InLi₂Lu (space group Fm3̄m, #225), neutral antisite In on the Li sublattice (In_Li), relative to the pure elements, supercell of 32 atoms by DFT-PBE -> E_f 0.2 eV
Al₂Mg (space group P3̄m1, #164), neutral Mg vacancy (V_Mg), aluminum-rich, 27 atoms/cell by DFT-r2SCAN (remark: doubtful: it includes the strain energy of another functional's geometry) -> E_f 0.9 eV
dicadmium stannate (space group Pbam, #55), neutral antisite Cd on the Sn sublattice (Cd_Sn), relative to the pure elements, supercell of 28 atoms by DFT (LDA) (remark: doubtful: it includes the strain energy of another functional's geometry) -> E_f 4.8 eV
CHfNTi (space group R3m, #160), neutral antisite C on the N sublattice (C_N), relative to the pure elements, supercell of 28 atoms by DFT-PBE -> E_f 1.7 eV
AgSnSe2 (space group R-3m), neutral Ag-on-Sn antisite, 28-atom cell, from the pure elements by WC (remark: doubtful: it includes the strain energy of another functional's geometry) -> E_f 1.6 eV
Mo2SSe3 (space group P3m1), neutral S-on-Se antisite (site 1 of 3), 24-atom cell, from the pure elements by PBE+D3(BJ) -> E_f -0.5 eV
CuAl2-type chromium diantimonide (space group I4/mcm, #140), neutral Sb vacancy (V_Sb), chromium-rich, 24 atoms/cell by DFT-PBEsol -> E_f 1.5 eV
Ge₃O₈Si (space group C2/m, #12), neutral antisite Si on the Ge sublattice (Si_Ge) (site 2 of 2), relative to the pure elements, supercell of 36 atoms by PET-MAD-S 1.6 (machine-learned potential) -> E_f -3.0 eV
Fe3CoPtNi (space group P3m1), neutral Ni vacancy, 36-atom cell, from the pure elements by PET-OMat-S (machine-learned potential) -> E_f 1.1 eV
lanthanum yttriate (space group P3m1, #156), neutral O vacancy (V_O) (4-fold site), relative to the pure elements, supercell of 30 atoms by vdW-DF (remark: doubtful: it includes the strain energy of another functional's geometry) -> E_f 6.9 eV
W2SSe3 (space group P-1), neutral S vacancy, 24-atom cell, from the pure elements by DFT-r2SCAN (remark: doubtful: it includes the strain energy of another functional's geometry) -> E_f 3.4 eV
Ga5PAs4 (space group Cm), neutral P-on-Ga antisite (site 5 of 5), 30-atom cell, from the pure elements by DFT-PBE (remark: doubtful) -> E_f 2.3 eV
Be₂Li (space group Fd3̄m, #227), neutral Be vacancy (V_Be), beryllium-rich, 48 atoms/cell by PET-MAD-S 1.6 (machine-learned potential) -> E_f 1.3 eV
beta-LiPb (space group Pm3̄m, #221), neutral Pb vacancy (V_Pb), lead-rich, 32 atoms/cell by PBE+D3 (remark: doubtful) -> E_f 0.9 eV
KScSTe (space group R3m), neutral K vacancy, 28-atom cell, from the pure elements by PET-OMat-S (machine-learned potential) -> E_f 1.7 eV
TiTaRe2 (space group Fm-3m), neutral Ti-on-Ta antisite, 32-atom cell, from the pure elements by DFT-r2SCAN -> E_f 0.2 eV